Computed values

With r²SCAN, we obtain for Th3Be2Si2O4 [I4/mmm, #139] a theoretical Eg of 0.00 eV.
Calculations on Zn5Ba [Cmcm, #63] with r²SCAN yield a phonon-limited resistivity at 300 K along the most conductive direction (r2SCAN) of 25.02 μΩ·cm, a r2SCAN electrical resistivity anisotropy ratio (max/min) of 1.87, a r2SCAN electron-phonon resistivity at 77 K in the Ziman approximation of 6.36 μΩ·cm, a r2SCAN relative temperature coefficient of the electron-phonon resistivity, d(ln ρ)/dT, at 300 K of 0.349 % per K, a τ_Drude (300 K, r2SCAN) of 9.6 fs and an unscreened plasma frequency ωp from the r²SCAN functional of 3.92 eV.
Calculations on LiBe2F5 [C2221] with r²SCAN+rVV10 yield a frequency of the lowest-lying optical mode of 56 cm⁻¹, a highest Γ-point phonon frequency including LO–TO splitting of 963 cm⁻¹, a total hyperbolic bandwidth of 185 cm⁻¹ and a lowest polar transverse optical phonon frequency ωTO of 107 cm⁻¹.
Calculations on Pb2SeI2 [R-3m, #166] with HSE yield a theoretical smallest direct gap of 1.86 eV.